Within SevenNet-l3i5+D3(BJ) (machine-learned potential), In3GaTe2Se2 [P3m1] (+1.6% uniaxial strain along [11-20]) is found to have a volume of 32 Å³ per atom.